| Compound | System | Theory | Wiberg bond order from Hf to the ligand's carboxyl O | Lowest Wiberg bond order from Hf to hydroxide | Highest Wiberg bond order from Hf to hydroxide | Wiberg bond order from Hf to water |
|---|---|---|---|---|---|---|
| aqueous [Hf(C2H3O2)(OH)4(H2O)]⁻ | octahedral, singlet, ligand bound by 1 carboxyl O; ligand, in any protonation state: acetate | ωB97M-V/SMD//B3LYP-D4 with no outer waters | 0.41 | 0.71 | 0.80 | 0.28 |